Q: What does r²SCAN give for Zn2CdMgTe4 [P3m1]?
A: The harmonic average of the effective mass of holes over crystal directions is 0.321 m0.

Q: What does DFT-LDA give for InTlCl6 [C2] (remark: doubtful)?
A: The harmonic average of the effective mass of holes over crystal directions is 2.272 m0.

Q: What does GGA-PBEsol give for InSeO3F [P21/m]?
A: The harmonic average of the effective mass of holes over crystal directions is 1.335 m0.

Q: What does DFT-LDA give for NaHCl2 [Pnnm] (remark: doubtful)?
A: The harmonic average of the effective mass of holes over crystal directions is 1.422 m0.

Q: What does HSE12 give for Mg6Te5Se [C2/m] (remark: doubtful)?
A: The harmonic average of the effective mass of holes over crystal directions is 0.525 m0.

Task: estimate the GGA-PBEsol result for Be2SeTe [I-42d].
Answer: harmonic average of the effective mass of holes over crystal directions 0.393 m0, Voigt–Reuss–Hill shear modulus 46.77 GPa, E_VRH 114.4 GPa, stiffness matrix element C11 114.1 GPa and stiffness matrix element C12 45.97 GPa

Task: estimate the WC result for Al3Ga2P3Sb2 [Imm2].
Answer: harmonic average of the effective mass of holes over crystal directions 0.203 m0

Task: estimate the BEEF-vdW result for Nb2RbCsN4 [F-43m] (remark: doubtful).
Answer: harmonic average of the effective mass of holes over crystal directions 0.508 m0

Task: estimate the DFT-LDA result for Ga3In3STe5 [Cm].
Answer: harmonic average of the effective mass of holes over crystal directions 0.250 m0

Task: estimate the r²SCAN result for Al3GaP2Sb2 [Pm].
Answer: harmonic average of the effective mass of holes over crystal directions 0.253 m0, Voigt–Reuss–Hill shear modulus 39.59 GPa, E_VRH 99.44 GPa, enthalpy of mixing ΔH_mix from the Pmn21 end members Ga2PSb and Al2PSb 17.86 meV/atom, Poisson's ratio νH in the Hill approximation 0.256 and Vickers hardness (empirical model) 5.978 GPa

Q: What does r²SCAN give for In2Ag2Te3Se [Pc]?
A: The harmonic average of the effective mass of holes over crystal directions is 0.216 m0 and the enthalpy of mixing ΔH_mix from the Pna21 end members AgInSe2 and AgInTe2 is 3.998 meV/atom.

Q: What does rVV10 give for a 2D sheet of AgAuCl4 (silver tetrachloroaurate) [C2/c] (1 layer) (remark: doubtful)?
A: The harmonic average of the effective mass of holes over crystal directions is 2.734 m0.